RbPbCoCl5 (C2/c) | r2SCAN+U+rVV10 shifted to the HSE06 gap | refractive index at 589 nm for light polarized almost perpendicular to the bc plane 1.79 | index of refraction at 589 nm for light polarized 5° from the c-axis 1.82 | index of refraction along b at a wavelength of 589 nm 1.82
lanthanum sulfofluoride (P6_3/mmc) | r2SCAN shifted to the HSE06 gap | refractive index for 589 nm light polarised normal to the c axis 2.33 | index of refraction for c-polarized light (589 nm) 2.39 [lab value: LaSF (P4/nmm): refractive index = 2.06 (at 589 nm, middle principal value)]
FrCmPo2 (R-3m) | r2SCAN+rVV10 shifted to the HSE06 gap | refractive index for 589 nm light polarised normal to the c axis 3.45 | index of refraction for c-polarized light (589 nm) 3.10
Li3NiCoMnO6 (C2) | r2SCAN+U shifted to the HSE06 gap | refractive index n for 589 nm light polarised normal to (001) 2.17 | index of refraction along b at a wavelength of 589 nm 2.38 | refractive index along the a axis at 589 nm 2.39
YbGeF7 (P2_1) | r2SCAN shifted to the HSE06 gap | refractive index at 589 nm for light polarized at 23° to a 1.41 | index of refraction along b at a wavelength of 589 nm 1.41 | index of refraction at 589 nm for light polarized 36° from the c-axis 1.42
RbPbVS4 (P21/m) | r2SCAN+rVV10 shifted to the HSE06 gap | index of refraction at 589 nm almost perpendicular to the ab-plane 2.60 | index of refraction along b at a wavelength of 589 nm 2.81 | refractive index at 589 nm for light polarized at 4° to a 3.01
Rb3HgMn2Cl9 (P-3m1) | r2SCAN+U+rVV10 shifted to the HSE06 gap | refractive index for 589 nm light polarised normal to the c axis 1.89 | index of refraction for c-polarized light (589 nm) 1.87
CsTlBeBr4 (P2_1/m) | r2SCAN+rVV10 shifted to the HSE06 gap | index of refraction along b at a wavelength of 589 nm 1.92 | index of refraction at 589 nm almost perpendicular to the ab-plane 1.95 | refractive index at 589 nm for light polarized at 6° to a 1.97
KCuCl4 (P2_1/c) | r2SCAN+rVV10 shifted to the HSE06 gap | index of refraction at 589 nm for light polarized 4° from the c-axis 2.78 | index of refraction along b at a wavelength of 589 nm 3.20 | refractive index at 589 nm for light polarized almost perpendicular to the bc plane 3.66
NaNiIrF6 (P-31c) | r2SCAN+U shifted to the HSE06 gap | refractive index for 589 nm light polarised normal to the c axis 1.59 | index of refraction for c-polarized light (589 nm) 1.54
CsBiVCl6 (P312) | r2SCAN+U+rVV10 shifted to the HSE06 gap | refractive index for 589 nm light polarised normal to the c axis 1.85 | index of refraction for c-polarized light (589 nm) 1.80
Tl2U3O8(IO3)4 (P-1) | r2SCAN shifted to the HSE06 gap | index of refraction at 589 nm almost perpendicular to the ab-plane 1.94 | refractive index at 589 nm for light polarized at 24° to a 2.07 | real part of the refractive index at 589 nm with the electric field 26° off the b axis 2.10
Li2MnBr6 (R-3) | r2SCAN+U+rVV10 shifted to the HSE06 gap | refractive index for 589 nm light polarised normal to the c axis 1.91 | index of refraction for c-polarized light (589 nm) 2.06
Ge2TeS2 (Cc) | r2SCAN+rVV10 shifted to the HSE06 gap | index of refraction at 589 nm for light polarized 63° from the c-axis 2.66 | refractive index at 589 nm for light polarized at 18° to a 3.02 | index of refraction along b at a wavelength of 589 nm 3.40
BaTaV2O8 (P1) | r2SCAN+U shifted to the HSE06 gap | index of refraction at 589 nm for light polarized 45° from the c-axis 2.21 | refractive index at 589 nm for light polarized at 48° to a 2.31 | refractive index at 589 nm for light polarized at 43° to a 2.46
CaAgBiS3 (P2_1/m) | r2SCAN shifted to the HSE06 gap | refractive index at 589 nm for light polarized at 33° to a 3.08 | index of refraction along b at a wavelength of 589 nm 3.21 | index of refraction at 589 nm for light polarized 21° from the c-axis 3.26
CaSnGe2O6 (C2/c) | r2SCAN shifted to the HSE06 gap | refractive index at 589 nm for light polarized at 7° to a 2.02 | index of refraction along b at a wavelength of 589 nm 2.02 | index of refraction at 589 nm almost perpendicular to the ab-plane 2.10
Zn2In2S5 (R3m) | r2SCAN+rVV10 shifted to the HSE06 gap | refractive index for 589 nm light polarised normal to the c axis 2.76 | index of refraction for c-polarized light (589 nm) 3.00
CuPO3 (C2/m) | r2SCAN shifted to the HSE06 gap | refractive index at 589 nm for light polarized at 27° to a 1.64 | index of refraction at 589 nm for light polarized 33° from the c-axis 1.70 | index of refraction along b at a wavelength of 589 nm 1.85
RaSrBiAt (R3m) | r2SCAN+rVV10 shifted to the HSE06 gap | refractive index for 589 nm light polarised normal to the c axis 3.06 | index of refraction for c-polarized light (589 nm) 3.16
Ac4Co3FeO12 (P-1) | r2SCAN+U shifted to the HSE06 gap | index of refraction for c-polarized light (589 nm) 2.81 | refractive index at 589 nm for light polarized at 42° to a 3.21 | real part of the refractive index at 589 nm with the electric field 42° off the b axis 3.22
La2SnO5 (Pbam) | r2SCAN shifted to the HSE06 gap | refractive index along the a axis at 589 nm 2.08 | index of refraction along b at a wavelength of 589 nm 2.17 | index of refraction for c-polarized light (589 nm) 2.19
RbLiTeCl6 (P312) | r2SCAN+rVV10 shifted to the HSE06 gap | refractive index for 589 nm light polarised normal to the c axis 2.03 | index of refraction for c-polarized light (589 nm) 2.00
CsSr2IO6 (R3) | r2SCAN shifted to the HSE06 gap | refractive index for 589 nm light polarised normal to the c axis 1.78 | index of refraction for c-polarized light (589 nm) 1.76
La2Zn2SbAsO2 (P4mm) | r2SCAN shifted to the HSE06 gap | refractive index for 589 nm light polarised normal to the c axis 3.66 | index of refraction for c-polarized light (589 nm) 3.31
CsAlTe2 (C2/c) | r2SCAN+rVV10 shifted to the HSE06 gap | refractive index at 589 nm for light polarized almost perpendicular to the bc plane 2.31 | index of refraction along b at a wavelength of 589 nm 2.36 | index of refraction at 589 nm for light polarized 3° from the c-axis 2.45
LaGd3V4O16 (C222) | r2SCAN shifted to the HSE06 gap | refractive index along the a axis at 589 nm 2.20 | index of refraction along b at a wavelength of 589 nm 2.03 | index of refraction for c-polarized light (589 nm) 2.03
Na4SrF6 (R-3c) | r2SCAN shifted to the HSE06 gap | refractive index for 589 nm light polarised normal to the c axis 1.31 | index of refraction for c-polarized light (589 nm) 1.32
BiInSe3 (R3m) | r2SCAN+rVV10 shifted to the HSE06 gap | refractive index for 589 nm light polarised normal to the c axis 4.85 | index of refraction for c-polarized light (589 nm) 5.01
Na4Pa3TaN8 (R-3m) | r2SCAN shifted to the HSE06 gap + SOC | refractive index for 589 nm light polarised normal to the c axis 2.79 | index of refraction for c-polarized light (589 nm) 2.23
BiI2F (Immm) | r2SCAN+rVV10 shifted to the HSE06 gap | refractive index along the a axis at 589 nm 3.04 | index of refraction along b at a wavelength of 589 nm 1.95 | index of refraction for c-polarized light (589 nm) 2.90
CsBePO4 (Pnma) | r2SCAN shifted to the HSE06 gap | refractive index along the a axis at 589 nm 1.63 | index of refraction along b at a wavelength of 589 nm 1.62 | index of refraction for c-polarized light (589 nm) 1.62